{"compound": "[Au(C₃H₃O₄)(OH)(H₂O)₂]+ (solvent: water)", "system": "square planar, singlet, ligand bound by 1 carboxyl O, protonated at carboxyl O; ligand, in any protonation state: malonate", "method": "B3LYP-D4/C-PCM with no outer waters", "O-H bond distance (most positive H) [angstrom]": 0.978, "zero-point energy (ZPE) [kJ mol⁻¹]": 346.0, "CN of Au": 4}
{"compound": "[Si(C₄H₄O₆)(OH)₃]⁻(aq)", "system": "trigonal bipyramidal, singlet, ligand bound by 1 alcohol O and 1 carboxyl O, protonated at alcohol O and carboxyl O; ligand, in any protonation state: L-tartrate", "method": "B3LYP-D4/C-PCM with no outer waters", "O-H bond distance (most positive H) [angstrom]": 0.981, "zero-point energy (ZPE) [kJ mol⁻¹]": 361.3, "CN of Si": 5}
{"compound": "aqueous [Ru(C₂H₈N₂)₂(H₂O)₂]³⁺ ion", "system": "octahedral, doublet, ligand bound by 4 amine N; ligand, in any protonation state: ethylenediamine", "method": "B3LYP-D4/C-PCM with no outer waters", "O-H bond distance (most positive H) [angstrom]": 0.972, "zero-point energy (ZPE) [kJ mol⁻¹]": 750.7, "CN of Ru": 6}
{"compound": "aqueous-phase [Ag(C₅H₇O₂)(H₂O)]", "system": "linear, singlet, ligand bound by 1 C; ligand, in any protonation state: acetylacetonate", "method": "B3LYP-D4/C-PCM with no outer waters", "O-H bond distance (most positive H) [angstrom]": 0.972, "zero-point energy (ZPE) [kJ mol⁻¹]": 352.4, "CN of Ag": 2}
{"compound": "aqueous-phase [Ca(OH)₂(H₂O)₆]", "system": "distorted dodecahedral, singlet", "method": "B3LYP-D4/C-PCM with no outer waters", "O-H bond distance (most positive H) [angstrom]": 0.970, "zero-point energy (ZPE) [kJ mol⁻¹]": 435.6, "CN of Ca": 8}
{"compound": "aqueous [CrF3(H2O)]⁻", "system": "square planar, quintet", "method": "B3LYP-D4/C-PCM with no outer waters", "O-H bond distance (most positive H) [angstrom]": 0.971, "zero-point energy (ZPE) [kJ mol⁻¹]": 76.1, "CN of Cr": 4}
{"compound": "aqueous C6H6NO2⁺", "system": "singlet, protonated at carboxyl O and ring N; ligand, in any protonation state: picolinate", "method": "B3LYP-D4/C-PCM with no outer waters", "O-H bond distance (most positive H) [angstrom]": 0.978, "zero-point energy (ZPE) [kJ mol⁻¹]": 306.9}
{"compound": "aqueous [Ru(HO2)3(H2O)3]", "system": "octahedral, doublet, ligand bound by 3 O, protonated at O ×3; ligand, in any protonation state: peroxide", "method": "B3LYP-D4/C-PCM with no outer waters", "O-H bond distance (most positive H) [angstrom]": 0.972, "zero-point energy (ZPE) [kJ mol⁻¹]": 333.9, "CN of Ru": 6}
{"compound": "aqueous-phase [CdCl₂(H₂O)₄]", "system": "S = 0 state in an octahedral environment", "method": "B3LYP-D4/C-PCM with no outer waters", "O-H bond distance (most positive H) [angstrom]": 0.971, "zero-point energy (ZPE) [kJ mol⁻¹]": 251.7, "CN of Cd": 6}
{"compound": "[Pt(OH)₆]2− in water", "system": "S = 0 state in an octahedral environment", "method": "B3LYP-D4/C-PCM with no outer waters", "O-H bond distance (most positive H) [angstrom]": 0.970, "zero-point energy (ZPE) [kJ mol⁻¹]": 207.1, "harmonic wavenumber of the symmetric Pt–ligand stretch [cm^-1]": 545, "CN of Pt": 6}
{"compound": "[Zn(H₂NSO₃)(H₂O)₅]+ (solvent: water)", "system": "octahedral, singlet, ligand bound by 1 amide N; ligand, in any protonation state: sulfamate", "method": "B3LYP-D4/C-PCM with no outer waters", "O-H bond distance (most positive H) [angstrom]": 0.971, "zero-point energy (ZPE) [kJ mol⁻¹]": 434.6, "CN of Zn": 6}
{"compound": "aqueous [Ce(H2O)8]³⁺", "system": "square antiprismatic, doublet", "method": "B3LYP-D4/C-PCM with no outer waters", "O-H bond distance (most positive H) [angstrom]": 0.971, "zero-point energy (ZPE) [kJ mol⁻¹]": 493.0, "CN of Ce": 8}